First-principles data

rev-vdW-DF2 gives the transition state for nitrogen diffusion into Si-terminated tetragonal WSi2(112) (N coverage 4.8 nm⁻² (4 per cell), least strongly bound atom between its lowest-energy surface and subsurface (depth ≤ 2.15 Å) sites, others stay on the surface) (remark: the saddle leads to a state with a displaced host atom) a h_N above the clean-surface top atomic plane of -0.57 Å, a distance from the nitrogen atom to its nearest silicon neighbor of 1.73 Å, a distance from the nitrogen atom to its nearest tungsten neighbor of 1.98 Å, a d(N–N) to the nearest other atom of the adlayer of 2.73 Å and a Bader effective charge of N of -1.87 e.
rev-vdW-DF2 gives the transition state for diffusion of N into the Al/Ni-terminated NiAl(110) surface (the most weakly bound atom of an adsorbed layer of 5.7 N atoms/nm² (4 per cell), with the others left on the surface, between its most stable site up to 2.15 Å deep and that 2.15 to 4.3 Å deep) a h_N above the clean-surface top atomic plane of -1.93 Å, a distance from the nitrogen atom to its nearest nickel neighbor of 1.88 Å, a distance from the nitrogen atom to its nearest aluminum neighbor of 1.93 Å, a d(N–N) to the nearest other atom of the adlayer of 2.93 Å and a Bader effective charge of N of -2.04 e.
rev-vdW-DF2 gives the transition state for diffusion of N into the Cu(100) surface (the most weakly bound atom of an adsorbed layer of 5.1 N atoms/nm² (3 per cell), with the others left on the surface, between its most stable site on the surface and that up to 2.15 Å deep) a h_N above the clean-surface top atomic plane of -0.41 Å, a distance from the nitrogen atom to its nearest copper neighbor of 1.83 Å, a d(N–N) to the nearest other atom of the adlayer of 3.65 Å and a Bader effective charge of N of -1.05 e.
rev-vdW-DF2 predicts that subsurface N_i beneath Co/Si-terminated CoSi(100) (nitrogen overlayer of 5.1 atoms/nm² (4 per cell), most loosely bound atom at its most stable interstitial site 2.15–4.3 Å deep, others left adsorbed) has a h_N above the clean-surface top atomic plane of -2.84 Å, a distance from the nitrogen atom to its nearest silicon neighbor of 1.72 Å, a distance from the nitrogen atom to its nearest cobalt neighbor of 1.84 Å, a d(N–N) to the nearest other atom of the adlayer of 4.30 Å and a Bader effective charge of N of -1.83 e.